formula	space group	system	functional	remark	result
Ti2InN	P63/mmc	Zn_In, with 25% zinc	GGA-PBEsol	-	density of states within about 0.4 eV of the Fermi level 0.489 states/eV per atom
MoVS4	P-6m2	Fe_V, 1 in every 4 substituted	PBE+D3(BJ)	-	density of states within about 0.4 eV of the Fermi level 0.157 states/eV per atom; spin polarisation near the Fermi level -4.20 %; net spin moment of the cell 0.338 μB; largest spin moment on one atom 0.131 μB
ordered W0.75Mo0.25	R-3m	Cr_Mo, +1% biaxial strain in the (0001) plane (cubic {111}), 12.5% Cr substitution	PW91	doubtful	density of states within about 0.4 eV of the Fermi level 0.557 states/eV per atom
RuIr2NiSi8	Cmmm	-	vdW-DF-cx	-	density of states within about 0.4 eV of the Fermi level 0.363 states/eV per atom
CoNi3Si8	Cmmm	As_Si (next to 2 Co, 2 Ni and 6 Si), with 6.25% arsenic	AM05	-	density of states within about 0.4 eV of the Fermi level 0.249 states/eV per atom
InAlNSb	R3m	neutral V_In, 28-atom supercell	LDA	-	density of states within about 0.4 eV of the Fermi level 0.203 states/eV per atom
ZrTiSi4	Amm2	neutral Zr vacancy, 30-atom cell	r2SCAN+SOC	-	density of states within about 0.4 eV of the Fermi level 0.256 states/eV per atom
GeSe2 (germanium diselenide)	P-3m1	-	rev-vdW-DF2	doubtful	density of states within about 0.4 eV of the Fermi level 0.334 states/eV per atom